DFT results

Task: estimate the r²SCAN result for CmSi₂ in I4₁/amd.
Answer: total moment μ_tot 0.00 μB per formula unit

Task: estimate the r²SCAN result for InCmS₃ in Pmc2₁.
Answer: total moment μ_tot 0.00 μB per formula unit

Task: estimate the r²SCAN result for CmRuCu in Imma.
Answer: total moment μ_tot 0.00 μB per formula unit

Q: What does r²SCAN give for Rb₂CmNb₂O₇ in Cmcm?
A: The total moment μ_tot is 0.00 μB per formula unit.

Q: What does r²SCAN+U give for U₂CmO₆ in Cc?
A: The total moment μ_tot is 10 μB per formula unit and the saturation magnetization is 0.95 T.

Q: What does r²SCAN give for Ca2CmSbO6 in Pc?
A: The total moment μ_tot is 7 μB per formula unit and the saturation magnetization is 0.61 T.

Q: What does r²SCAN give for CmIr₂P₂ in P4/nmm?
A: The total moment μ_tot is 0.00 μB per formula unit.

Task: estimate the r²SCAN result for NaCmMo₂O₈ in I-4.
Answer: total moment μ_tot 0.00 μB per formula unit

Task: estimate the r²SCAN+rVV10 result for CmBr₂Cl₆ in P-1.
Answer: total moment μ_tot 6.04 μB per formula unit, saturation magnetization 0.26 T and spin polarization ratio at the Fermi level 69 %

Task: estimate the r²SCAN result for CmS₂ in P2₁/c.
Answer: total moment μ_tot 0.00 μB per formula unit

Task: estimate the r²SCAN result for CsCmO₂ in P6₃/mmc.
Answer: total moment μ_tot 0.00 μB per formula unit

Task: estimate the r²SCAN result for TlCmW₂O₈ in C2/c.
Answer: total moment μ_tot 0.00 μB per formula unit